r2SCAN+rVV10 gives Hg2Mo3IBr7 (P-1) a formation energy of -0.62 eV/atom.
r2SCAN+rVV10 gives AgCuAl2Te4 (I-4) a volume of 28.6 Å³/atom.
r2SCAN gives Sr2TiGeO6 (Fm-3m) a density of 5.69 g/cm³, an energy above competing phases of 9 meV/atom and a cohesive energy of 5.90 eV/atom.
r2SCAN gives D019 Fe3Ge (P63/mmc) a net magnetic moment of 1.91 μB/atom. In the lab, Fe3Ge (P63/mmc) shows a saturation moment per atom of 1.43 μB (Ni3Sn type).
r2SCAN+rVV10 predicts that PbHf2SnSe2S4 (P2_1/c) has a volume of 24.4 Å³/atom.
r2SCAN predicts that the (01-13) facet of Na2BaTe2 (P-3m1) has a surface energy of 0.30 J/m2.
r2SCAN gives Zn4ScTe6 (P-3m1) a density of 5.55 g/cm³, an energy above competing phases of 67 meV/atom, a cohesive energy of 2.81 eV/atom and a states at Fermi level of 0.24 per eV per atom.
r2SCAN predicts that Zr2FeAl3 (P6_3/mmc) has a volume of 17.0 Å³/atom.
r2SCAN gives the (001) surface of Fr2Pd3Se4 (Fmmm) a surface energy of 0.07 J/m2.
r2SCAN predicts that a Li(i) center in NaSr3SbO6 (R-3c) has a binding energy of one added Li atom of -1.93 eV, a voltage for one added Li atom of -1.93 V, a volume that one added Li atom takes up of 10.0 Å³ and a change of the cell's net moment with one Li atom added of 0.96 μB.
r2SCAN predicts that the (112) surface of TiAl2Ge (P42/mmc) has a work function of 4.19 eV.
DD-r2SCANH with spin-orbit coupling gives SiPSe (C2) an excess of the least direct gap over the band gap by DD-r2SCANH of 0.18 eV.